Task: estimate the r2SCAN+rVV10 result for Na$_2$Sn$_2$Se$_3$ in I2$_1$3.
Answer: volume 26 Å^3/atom

Task: estimate the r2SCAN result for Hf3Bi2Sb in Cmcm.
Answer: volume 24 Å^3/atom

Task: estimate the r2SCAN result for Bi$_5$In$_2$O$_{12}$ in C2/m.
Answer: volume 14 Å^3/atom

Q: What does r2SCAN give for CsV$_3$O$_8$ in P2$_1$/m?
A: The volume is 15 Å^3/atom.